amorphous SiO2 with 4.1 OH per nm², carrying the product of O-H* + MoOF4 → O-MoOF3* + HF, H2 adsorbed, A = 1.45 nm² per cell
functional: HSE06-D3(BJ)//r²SCAN+rVV10
remark: not checked against measurements; one patch of a glass that a learned potential made; the slab has a lower form
adsorption energy for molecular (undissociated) adsorption, negative if favorable: -0.12 eV

low-density amorphous InGaZnO4 (5.24 g/cm³), In atom (bonded to 6 O; 2.57 Å from the defect) at interstitial H (charge -1; as a hydroxyl; nearest metals In at 2.6 Å, In at 2.6 Å, Ga at 2.7 Å, Ga at 2.8 Å and In at 2.8 Å)
functional: DFT (r2SCAN)
remark: such values missed their lab check, which had only other elements; a learned potential made the glass; metals trap two of the electrons, and in HSE06 such forms are almost never as stable as charge +1; the sign means little, as η is near 1
¹¹⁵In quadrupolar coupling constant C_Q: -238 MHz
electric-field-gradient (EFG) asymmetry η: 0.98

CoSi2(111) (bare, Si-Co-Si termination), Cl atom (bonded to Si and Co of the surface) of reacted SiMeCl3 (split into CH3Cl2Si (on Co and Si) and Cl (on Co and Si)), adsorbed at an areal density of 0.91/nm²
functional: RPBE ΔSCF on r²SCAN+rVV10 geometries
remark: not checked against measurements; other products may be lower
core-level Cl 2p3/2 binding-energy shift (relative to Cl bonded to Si in gaseous SiMeCl3, after adding the adsorbate-free surface's work function): -2.25 eV

polar o-phase (Pca21) ZrO2 (111) film with 5 layers of metal ions and vacuum on both sides, 1×2 slab, polar c axis, 3 added F⁻ at the positive face and as many F on O sites at the negative face per 92 Å² cell
functional: r²SCAN+rVV10
remark: not checked against measurements; includes the effect of the field from its faces' net charge
half the slab's total excess 2D stress along the 7.17 Å lattice vector (tensile positive): 4.88 N/m
half the slab's total excess 2D stress perpendicular to the 7.17 Å lattice vector (tensile positive): 3.22 N/m
excess shear stress abs(σ_12) per slab surface (axis 1 along the 7.17 Å lattice vector): 0.19 N/m

the gas-phase ion-pair formation e⁻ + BH3(PMe3) → BH2(PMe3)⁺ + H⁻ + e⁻
functional: ωB97M-V//ωB97X-D3(BJ)
remark: not checked against measurements
minimum energy thermochemically required for the reaction at 0 K: 8.97 eV

adsorbate-free Cu (111) facet, C atom (bonded to 3 C, and to Cu of the surface) of intact adsorbed benzaldehyde, adsorbed at an areal density of 1.14/nm²
functional: RPBE ΔSCF on r²SCAN+rVV10 geometries
remark: not checked against measurements
core-level C 1s binding-energy shift (relative to C bonded to 3 C in gaseous benzaldehyde, after adding the adsorbate-free surface's work function): -1.51 eV

reaction Al(CH3CH(CH2)CH3)2(CH3)* → Al(CH3CH(CH2)CH3)2* + CH3* on Al-terminated Al3Ta(110)
functional: rev-vdW-DF2
remark: this method puts whole depositions too far uphill; a bond is so stretched that an adsorbate may be little more than its pieces
reaction energy with each species adsorbed separately: 0.20 eV

4H-SiC, Vac(Si)–Ti(Si) center, 4H polytype, charge -2, spin 1, on the hexagonal site of Si and the quasi-cubic site of Si, about Cs symmetry, nucleus: Ti with 4 C at 1.85 to 2.10 Å, part of the defect, 4.4 Å from the atom with the most spin
functional: DD-PBE0 on HSE06 geometries
remark: transition-metal guests' couplings missed their lab check
A_iso(⁴⁷Ti): 0.14 MHz
⁴⁷Ti anisotropic hyperfine coupling b (A∥ = a + 2b): 0.08 MHz